Calculated properties

compound, symmetry, system, theory, result
Au2AlSn, P-6m2, "(11-20) surface, 4.1 Å film", DFT-PBEsol, WF 4.56 eV
schiavinatoite (BNbO4), -, "(110) surface, 4.4 Å film", SevenNet-0 (machine-learned potential), E_surf 1.12 J/m²